DFT results

RbAlO2 (rubidium aluminate) in Fd-3m, at the lattice parameters of CsAlO2 by PBEsol -> lowest optical phonon at the zone centre (negative if imaginary) -121.4 cm⁻¹, mean electronic relative permittivity 2.831
Sr2NbTiO6 in P4/mmm, +1.5% shear strain between [110] and [001] by PBE -> mean distance to the nearest neighbour 2.145 Å, shortest distance from Sr to its first shell of neighbours 2.732 Å, longest distance from Sr to its first shell of neighbours 2.941 Å
SrLaGaO4 (strontium lanthanum gallate) in I4mm, uniaxial strain ε = +1% along [110] by PBEsol -> static dielectric constant 33; vs experiment: unstrained SrLaGaO4 (I4/mmm): static permittivity = 22 (300 K, at 10 GHz)
GeCl2 (germanous chloride), two-dimensional (2D) nanosheet by revPBE -> lowest optical phonon at the zone centre (negative if imaginary) -48.14 cm⁻¹